Calculations on the molybdenum/tantalum/molybdenum junction (all body-centered cubic, (110) interfaces, 7 atomic layers of tantalum) (bottom layer first, strain at most 3.1%, close-packed rows parallel) with r2SCAN (remark: this method missed its lab check; an idealized interface) yield a thermodynamic work of adhesion, Ta/upper Mo interface of 5.99 J m⁻².